Computed values

A Cl atom (bonded to 3 Rh of the surface; one of 2 alike) of reacted MoOCl4 (split into Cl2MoO (on Rh) and 2 × Cl (on Rh)) on bare Rh(111) surface (at a coverage of 1.01/nm²) was studied in RPBE ΔSCF on r2SCAN+rVV10 geometries (remark: not checked against measurements; other products may be lower), where its Cl 2p3/2 binding energy shift relative to Cl bonded to Mo in gas-phase MoOCl4 (work function of the adsorbate-free surface added) equals -2.06 eV.

The band of the antisymmetric Si-Cl stretch of Cl bonded to Si (mixed with the symmetric Si-N stretch of NH bonded to two Si; 2 modes per cell) at the reacting site after the step N-H* + SiCl4 → N-SiCl3* + HCl on β-Si3N4(0001) with 6.0 NH2 and 6.0 NH per nm² (1.5 nm² cell) was studied in PBEsol (remark: such values missed their lab check in r2SCAN+rVV10; the product may have lower forms; less sure, as it couples to atoms that were held), where its mean harmonic wavenumber weighted by IR intensity equals 557 cm-1.

the reaction Al(CH3CH(CH2)CH3)2(N(CH3)2)* → Al(CH3CH(CH2)CH3)(N(CH3)2)* + CH3CH(CH2)CH3* on Al-terminated D023-ZrAl3(110) was studied in harmonic transition-state theory on rev-vdW-DF2 (remark: this method missed its lab check on barriers; no saddle was found on the path), where its log10 k_fwd (s⁻¹) at 200 °C equals 11.3, its log10 k_fwd (s⁻¹) at 300 °C equals 11.6, its log10 k_fwd (s⁻¹) at 400 °C equals 11.8, its log10 of the backward rate constant in site⁻¹ s⁻¹ at 300 °C and unit coverages equals 7.0 and its log10 of the reactive sticking probability at 300 °C equals 0.0.

an extra He atom in amorphous Ta36Si14N50 (mean over cells, without zero-point energy) was studied in PBEsol on rescaled r2SCAN geometries (remark: not checked against measurements; a cell of the glass isn't fully settled; the settled glass's own saddles weren't calculated, which makes the barrier unsure; for H in metallic glasses such barriers are mostly above the measured ones; a learned potential made the glass), where its activation energy for permeation per atom, referenced to gaseous He equals 3.13 eV.